First-principles data

[GAM] Na5InO4 in C2/m, no. 12 (remark: doubtful): hole mass (harmonic mean over directions) = 2.144 m_e
[r2SCAN] SrLiN in I4mm, no. 107: hole mass (harmonic mean over directions) = 0.778 m_e
[PBEsol] Ca3Ga2As4 in C2/c, no. 15: hole mass (harmonic mean over directions) = 0.182 m_e, shear modulus (Hill average) = 29.36 GPa, Young's modulus (Hill average) = 74.01 GPa, Poisson's ratio (Hill average) = 0.260, longitudinal speed of sound in a polycrystal = 4.558 km/s
[r2SCAN] YCuSe2 in P2/m, no. 10: hole mass (harmonic mean over directions) = 0.391 m_e
[r2SCAN] Sc5Y3N8 in P4mm, no. 99: hole mass (harmonic mean over directions) = 0.458 m_e
[r2SCAN] TlSrSCl in R3m, no. 160: hole mass (harmonic mean over directions) = 0.882 m_e
[HISS] Ba2Al3GaTe8 in P-42m, no. 111 (remark: doubtful): hole mass (harmonic mean over directions) = 0.482 m_e
[LDA] LuInB2O6 in R-3, no. 148: hole mass (harmonic mean over directions) = 1.404 m_e, shear modulus (Hill average) = 72.89 GPa, Young's modulus (Hill average) = 192.2 GPa, highest zone-centre vibration of the computed cell = 1256 cm⁻¹, Poisson's ratio (Hill average) = 0.318, longitudinal speed of sound in a polycrystal = 6.515 km/s
[GFN1-xTB (tight binding)] B5N4P in I-4, no. 82: hole mass (harmonic mean over directions) = 0.814 m_e, shear modulus (Hill average) = 267.5 GPa, Young's modulus (Hill average) = 622.9 GPa, elastic constant C11 = 630.4 GPa, elastic constant C12 = 124.3 GPa
[r2SCAN] SrPbO2 in Pmc21: hole mass (harmonic mean over directions) = 0.406 m_e
[LMBJ] Ca2AgInTe4 in I-42m, no. 121 (remark: doubtful): hole mass (harmonic mean over directions) = 2.197 m_e
[LAK] Cs2MgI4 in I4/mmm, no. 139: hole mass (harmonic mean over directions) = 0.956 m_e
[PBEsol] Cd2SbI in I-42d, no. 122 (remark: doubtful): hole mass (harmonic mean over directions) = 0.593 m_e
[r2SCAN] Na3Cu2AuC6 in C2/m, no. 12: hole mass (harmonic mean over directions) = 1.383 m_e, highest zone-centre vibration of the computed cell = 2013 cm⁻¹
[BLYP] RbCsMgBr2Cl2 in I4mm: hole mass (harmonic mean over directions) = 1.896 m_e
[AM05] Ba4LiAg3P4 in Imm2: hole mass (harmonic mean over directions) = 0.145 m_e
[LDA] Mg2V2O7 in C2/m: hole mass (harmonic mean over directions) = 1.927 m_e
[LDA] rubidium dibromoiodide in R-3m, no. 166: hole mass (harmonic mean over directions) = 1.561 m_e, elastic constant C11 = 12.03 GPa, elastic constant C12 = 11.83 GPa, elastic constant C13 = 12.06 GPa, elastic constant C33 = 21.25 GPa
[r2SCAN] MgCu2SnTe3Se in Cm, no. 8: hole mass (harmonic mean over directions) = 0.176 m_e
[r²SCAN+SOC] AgLu2AsSe2 in I-4m2: hole mass (harmonic mean over directions) = 0.969 m_e
[r2SCAN] Ag2MgGeSeTe3 in Cm, no. 8: hole mass (harmonic mean over directions) = 0.212 m_e
[PBEsol] NaCu2PSe4 in I-42m, no. 121: hole mass (harmonic mean over directions) = 0.731 m_e
[r2SCAN] MgCd4Te5 in I-4m2, no. 119: hole mass (harmonic mean over directions) = 0.268 m_e
[AM05] Al4N3P in Cm: hole mass (harmonic mean over directions) = 0.387 m_e